Computed values

HSE predicts that Ca on Zr's site next to Cl on O's site in monoclinic ZrO2 in P21/c (charge -2, spin 1/2, on the O site with 3 Zr at a mean 2.09 Å, about C1 symmetry, nucleus: Cl with 2 Zr at 2.44 to 2.47 Å, 3 O at 2.62 to 2.78 Å and 1 Ca at 2.66 Å, part of the defect, 2.47 Å from the atom with the most spin) (remark: the isotropic part lacks core polarization; in a test radical the isotropic part was over 25% off the all-electron value) has a ³⁵Cl isotropic hyperfine coupling constant of -2.32 MHz and a b(³⁵Cl) (with A∥ = a + 2b) of -0.38 MHz.